DFT results

r2SCAN+rVV10 gives a fully strained (unrelaxed in-plane) epitaxial Ni layer on Ir(111) (1 monolayer) a work function of 4.68 eV, a shortest interfacial bond length to substrate Ir of 2.56 Å, a Bader charge per atom in the first layer of 0.12 e, a magnitude of the Hirshfeld spin population N↑ − N↓ per atom in the top layer of 0.99 μB and a top-layer d-band center, εd − EF of -1.77 eV.

HSE06 ΔSCF on r2SCAN+rVV10 geometries gives a Si atom (in C3H9Si; bonded to 3 C, and to N of the surface) of the adsorbed product of the step SiMe3(NMe2) → SiMe3* + NMe2* on bare GaN(10-10) surface (coverage 1.01 per nm²) (remark: its lab check passed, but had no case like this; the product may have lower forms) a Si 2p3/2 binding energy (referenced to the vacuum level of the adsorbate-free surface, calibrated to one measured line) of 105.46 eV.

HSE06 gives Cu on Hf's site in HfZrO4 (space group Pc) (polar orthorhombic phase, Hf and Zr in alternate (001) planes, charge +2, spin 3/2, about C1 symmetry, nucleus: Zr with 7 O at 2.02 to 2.27 Å, 4.8 Å from the atom with the most spin) (remark: hardly checked against measurements for such a metal; a lower, rearranged state exists; the isotropic part is numerically unsure by about 3 MHz; the isotropic part lacks core polarization) a ⁹¹Zr isotropic hyperfine coupling constant of 4.60 MHz.

r2SCAN predicts that SiGe (space group F-43m) doped with Bi to 1.5×10²¹ cm⁻³ (6.25% substitution of Ge) (ordered alloy, periodic array of neutral dopants, at the undoped r2SCAN lattice, no spin-orbit coupling) (remark: not checked against measurements) has an energy shift on doping of the lowest component of the split conduction band minimum of -0.150 eV, a spectral weight of the lowest CBM-derived level of 87 %, an E(2nd-lowest split CBM level, doped) − E_CBM(undoped) of 0.375 eV and a spectral weight of the second-lowest level of the split conduction band edge of 10 %.

optB88-vdW//rev-vdW-DF2 predicts that the reaction Ru(C2H5)Cp(CO)2* → Ru(C2H5)Cp(CO)* + CO* on Ru(0001) precovered with 1.3 (Cp) per nm² (1.59 nm² cell) (remark: the same calculation in rev-vdW-DF2 missed its lab check on clean surfaces' barriers) has an activation barrier relative to the adsorbed reactant of 0.01 eV, a transition-state energy referenced to the vapor-phase reactant of -2.69 eV and a change in apparent activation energy relative to the clean surface, both measured from the gas phase of -0.10 eV.

rev-vdW-DF2 predicts that CHC* on Si-terminated Mo₃Si(110) has a minimum adsorbate–surface C–Si distance of 1.88 Å, a minimum adsorbate–surface C–Mo distance of 2.14 Å, an intramolecular C–C bond length of the adsorbed species of 1.43 Å and an intra-adsorbate C–H bond length of 1.11 Å.

one-shot HSE06 on r2SCAN+rVV10 orbitals and geometries predicts that an M-phase (P21/c) HfO₂ (-111) film with 6 layers of metal ions and vacuum on both sides (2×1 cell, bare, doped with 2 Al for Hf and 1 O vacancy per 87 Å² cell, dopants in the second cation layer) (remark: not checked against measurements) has an E_sol (α-Al2O3 and m-HfO₂ references) of 1.366 eV per Al.

r2SCAN + defect scattering theory gives Hf on Sc's site in Al3Sc (space group Pm-3m) (remark: not checked against measurements) a dilute-limit defect resistivity per at.% of 1.30 μΩ cm per at.%.

ωB97M-V/C-PCM//B3LYP-D4 predicts that the aqueous cleavage of the Hf-O bond of Hf(OH)3-OAl(OH)2(H2O) (a cluster model of doped or mixed HfO2) by H2O2 (keeping its O-O bond) (3 further explicit waters, etchant at 1 mol/L, a path on which the metal first binds the new group) (remark: this method missed its lab check; includes the metal's uptake of water; the metal may hold too few waters; forms with a further bridge, which can be much lower, were left out) has a ΔG of INT3 vs. separated reactants (bond intact, new ligand other than H2O on the metal, 25 °C) of -108.5 kJ mol⁻¹, a free energy of the Hf–O bond-breaking transition state TS4 relative to the isolated reactants at 25 °C of -49.5 kJ mol⁻¹ and a ΔGPC relative to isolated reactants (T = 25 °C) of -79.7 kJ mol⁻¹.

r2SCAN predicts that an O atom (bonded to 2 In and 1 Ga; 2.78 Å from the defect) at interstitial H (charge +1; as a hydroxyl; nearest metals Ga at 2.4 Å, Ga at 2.5 Å, Ga at 2.5 Å, Ga at 2.7 Å and In at 3.2 Å) in amorphous oxide with a metal composition of In:Ga:Zn = 1:3:2 (remark: such values missed their lab check; a learned potential made the glass) has a ¹⁷O NMR quadrupolar coupling parameter C_Q of 4.03 MHz and an electric field gradient asymmetry parameter of 0.21.

rev-vdW-DF2 gives the H-elimination step cyclo[CH(CH₃)CH₂CH₂CH₂CH₂]* → cyclo[C(CH₃)CH₂CH₂CH₂CH₂]* + H* on an Rh(111) slab a stretched C-H bond length in the TS geometry (bond breaking) of 1.56 Å, a TS imaginary mode frequency with a frozen slab (absolute value) of 874 cm⁻¹, a q_ads(TS), net Bader charge of 0.02 e and a zero-point energy correction to the forward activation energy of -0.15 eV.

r2SCAN ΔSCF on r2SCAN+rVV10 geometries predicts that an O atom (bonded to C, and to Al of the surface; accepting an H bond from O) of intact adsorbed acetylacetone (enol) on Al₂O₃ (amorphous, 7.2 surface OH per nm²) (coverage 0.90 per nm²) (remark: one small patch, and a learned potential made the glass; the surface is metastable, as it has a lower form) has an O 1s binding energy (referenced to the vacuum level of the adsorbate-free surface, calibrated to one measured line) of 537.96 eV, an oxygen 1s core-electron binding energy shift (ΔCEBE) from the same level in the substrate of 1.93 eV, an O 1s core-level shift excluding final-state screening, relative to the same line of the substrate of 1.86 eV and a core-hole screening contribution to the O 1s BE shift relative to the substrate signal of 0.07 eV.